DFT results

We ran r²SCAN on tetragonal Pd9VSb2 (No. 123) and found that its magnetic moment is 0.00 μB/atom.
We ran r2SCAN+rVV10 on monoclinic TcNa3Br7 (No. 8) and found that its magnetic moment is 0.00 μB/atom.
When tetragonal Sn2Pt9Cr (No. 123) is calculated with r²SCAN, the magnetic moment is 0.27 μB/atom.
When Sr11Mg2Si10 (C2/m) is calculated with r²SCAN, the magnetic moment is 0.04 μB/atom.
We ran r²SCAN on tetragonal Pt3CrLa2As4 (No. 115) and found that its magnetic moment is 0.00 μB/atom.
When Rb2AgCuCl6 (I4/mmm) is calculated with r2SCAN+U+rVV10, the magnetic moment is 0.00 μB/atom.
When ThCr2Si2-type BaCo2As2 (I4/mmm) is calculated with r²SCAN, the magnetic moment is 0.00 μB/atom.
When orthorhombic Mg2Ca10Sr (No. 69) is calculated with r²SCAN, the magnetic moment is 0.05 μB/atom.
We ran r²SCAN on rhombohedral IrTl2NaO6 (No. 146) and found that its magnetic moment is 0.20 μB/atom.
When orthorhombic Ir5FeNb2 (No. 38) is calculated with r²SCAN, the magnetic moment is 0.00 μB/atom.
We ran r2SCAN+U on orthorhombic Cr2BaO4 (No. 59) and found that its magnetic moment is 0.00 μB/atom.
When rhombohedral Pa3CeO8 (No. 166) is calculated with r²SCAN, the magnetic moment is 0.25 μB/atom.
When tetragonal Ga2CuPt4Ni (No. 123) is calculated with r²SCAN, the magnetic moment is 0.00 μB/atom.
We ran r²SCAN on cubic VNa6H8 (No. 225) and found that its magnetic moment is 0.00 μB/atom.
When orthorhombic MgCa6Sr (No. 38) is calculated with r²SCAN, the magnetic moment is 0.05 μB/atom.
We ran r2SCAN+U on Ba2YCu2CoO7 (Pmmm) and found that its magnetic moment is 0.00 μB/atom.